Simulation summary

cubic Co4 Rh1 V1 (space group F-43m, #216) by OFR2 (remark: doubtful) -> D(E) averaged from about 0.2 eV below to about 0.2 eV above EF 1.334 states/eV per atom, spin polarization near EF -60.99 %, maximum site-projected spin moment 1.661 μ_B
orthorhombic Cu1 Pd1 Rh1 Zr1 (space group Pmmm, #47) by LDA (VWN) -> D(E) averaged from about 0.2 eV below to about 0.2 eV above EF 0.208 states/eV per atom, average Fermi velocity 4.011 10⁵ m/s
trigonal C1 Ge5 (space group P3m1, #156) by MS-PBEl -> D(E) averaged from about 0.2 eV below to about 0.2 eV above EF 0.068 states/eV per atom
TaWMo2N4 (space group P-3m1) by DFT-LDA -> D(E) averaged from about 0.2 eV below to about 0.2 eV above EF 0.328 states/eV per atom
trigonal N4 Nb2 Ta1 Ti1 (space group P3m1, #156), on the lattice of TaNb2VN4 by N12 -> D(E) averaged from about 0.2 eV below to about 0.2 eV above EF 0.358 states/eV per atom
TaCu2Al3 (space group P4/mmm) by DFT-LDA -> D(E) averaged from about 0.2 eV below to about 0.2 eV above EF 0.374 states/eV per atom
tetragonal Al2 Fe1 Rh3 (space group P4/mmm, #123), +3% uniaxial strain along [100] by GGA-PBEsol -> D(E) averaged from about 0.2 eV below to about 0.2 eV above EF 0.542 states/eV per atom, spin polarization near EF -59.80 %, maximum site-projected spin moment 3.182 μ_B, strain-induced change in total energy 5.841 meV atom⁻¹, uniaxial stress (tension positive) 4.166 GPa
tetragonal Hf5 Pd3 (space group P4/mmm, #123), on the lattice of Hf5Ni3 by SCAN -> D(E) averaged from about 0.2 eV below to about 0.2 eV above EF 0.674 states/eV per atom
cubic Cu4 Pt1 Ti1 (space group F-43m, #216), +4.5% shear strain between [110] and [001] by r²SCAN+SOC -> D(E) averaged from about 0.2 eV below to about 0.2 eV above EF 0.332 states/eV per atom, strain-induced change in total energy 5.704 meV atom⁻¹, shearing stress 3.314 GPa
HfSnSe2Te2 (space group C2/m), +2% biaxial strain in the (100) plane by DFT-LDA -> D(E) averaged from about 0.2 eV below to about 0.2 eV above EF 0.462 states/eV per atom
rhombohedral C1 Ge1 Si8 (space group R3m, #160), at 16 GPa by r²SCAN -> D(E) averaged from about 0.2 eV below to about 0.2 eV above EF 0.078 states/eV per atom
B20 AuBe by r²SCAN+SOC (remark: doubtful: the k-mesh, or the interpolation on it, may be too coarse) -> D(E) averaged from about 0.2 eV below to about 0.2 eV above EF 0.225 states/eV per atom